crystal; symmetry; method; total magnetic moment per atom [Bohr magnetons per atom]
LaN3SrTi; C2/c; HSEsol; 0.0
AsInSeSn; R3m; HSE06+D3; 0.0
Au2GeLi; Fm-3m; r²SCAN; 0.0
AlC4LiN8Sr2; Pban; r2SCANh; 0.0